Simulation summary

Q: What does r2SCAN give for Ti2Ta2In [I4/mmm]?
A: The C11 is 211 GPa, the C12 is 103 GPa, the C13 is 106 GPa, the C33 is 183 GPa, the C44 is 91.4 GPa and the C66 is 81.2 GPa.

Q: What does r2SCAN give for La2RhGe [P21/m]?
A: The C11 is 70.1 GPa, the C12 is 29.1 GPa, the C13 is 50.2 GPa, the C22 is 69.3 GPa, the C23 is 36.1 GPa and the C33 is 85.4 GPa.

Q: What does r2SCAN give for AgGaAl14 [Amm2]?
A: The C11 is 135 GPa, the C12 is 66.1 GPa, the C13 is 65.8 GPa, the C22 is 141 GPa, the C23 is 67.7 GPa and the C33 is 137 GPa.

Task: estimate the r2SCAN result for Mn2GeS4 [Pnma].
Answer: C44 27.4 GPa, C55 25.7 GPa and C66 27.5 GPa

Task: estimate the r2SCAN+U result for the strontium iron iridium oxide Sr4Fe3IrO12 [P4/m].
Answer: C16 -0.2 GPa

Q: What does r2SCAN give for the V-Cu-Al compound VCuAl [P4/nmm]?
A: The C11 is 215 GPa, the C12 is 138 GPa, the C13 is 105 GPa, the C33 is 243 GPa, the C44 is 104 GPa and the C66 is 122 GPa.

Task: estimate the r2SCAN+rVV10 result for the barium lanthanum sulfide BaLa5S6 [C2/m].
Answer: C46 28.8 GPa

Task: estimate the r2SCAN result for the Fe-Ir compound FeIr2 [Cmcm].
Answer: C44 78.3 GPa, C55 127 GPa and C66 141 GPa

Task: estimate the r2SCAN result for La4ScAg3 [Pmmm].
Answer: C44 8.1 GPa, C55 21.9 GPa and C66 26.1 GPa

Task: estimate the r2SCAN result for the Nb-Ir compound NbIr5 [Cmmm].
Answer: C11 561 GPa, C12 244 GPa, C13 235 GPa, C22 554 GPa, C23 228 GPa and C33 563 GPa

Task: estimate the r2SCAN result for the hafnium nickel phosphide Hf2Ni3P3 [Pnma].
Answer: C11 307 GPa, C12 144 GPa, C13 131 GPa, C22 304 GPa, C23 117 GPa and C33 317 GPa

Q: What does r2SCAN give for the strontium magnesium tungsten nitride SrMg2WN4 [Pmn21]?
A: The C44 is 33.8 GPa, the C55 is 66.6 GPa and the C66 is 67.9 GPa.